Calculated properties

compound & space group & case & theory & median free path ℓ of the phonons that carry heat [nm] & κ-weighted median phonon speed [km s⁻¹] & thermal-conductivity-weighted median phonon lifetime [ps] \\
\hline
magnesium metavanadate & C2/c, No. 15 & 300 K & r²SCAN & 6.7 & 2.9 & 2.7 \\
lithium vanadium fluorophosphate & P-1, No. 2 & 300 K & r²SCAN+U & 17 & 3.5 & 3.9 \\
TlCrP2O7 & P21/c & at 300 K & r²SCAN+U & 2.8 & 1.7 & 1.5 \\
gadolinium indate & P6_3cm, No. 185 & 300 K & r²SCAN & 150 & 2.8 & 34 \\
BiMg2FeO6 & R3, No. 146 & 300 K & r²SCAN+U & 94 & 3.5 & 21 \\
BiInIrO6 & P-31c, No. 163 & 600 K & r²SCAN & 2.4 & 1.9 & 1.6 \\
Ba3Ga2Ge4O14 & P321 & at 300 K & r²SCAN & 68 & 2.8 & 16 \\
silver cobalt oxide & P6_3/mmc, No. 194 & 600 K & r²SCAN+U & 35 & 4.6 & 7.4 \\
CaAu2O4 & I4_1/a, No. 88 & 600 K & r²SCAN & 31 & 2.5 & 12 \\
SrCuScTe2Se & Cmcm, No. 63 & 300 K & r²SCAN+rVV10 & 21 & 2.0 & 10 \\
LaCoTeO6 & P312, No. 149 & 600 K & r²SCAN+U & 12 & 2.8 & 4.5 \\
BaLa2ZnS5 & I4/mcm, No. 140 & 300 K & r²SCAN & 17 & 2.3 & 6.6 \\
vanadium monoselenide & P6_3/mmc, No. 194 & 600 K & r²SCAN & 11 & 2.6 & 3.8 \\
potassium tetrachloropalladate & P4/mmm, No. 123 & 300 K & r²SCAN+rVV10 & 9.4 & 1.7 & 5.5 \\
MgCoSnO4 & Imma, No. 74 & 600 K & r²SCAN+U & 66 & 3.6 & 17 \\
Ge3TeSe2 & P3m1, No. 156 & 300 K & r²SCAN+rVV10 & 7.8 & 1.7 & 4.6 \\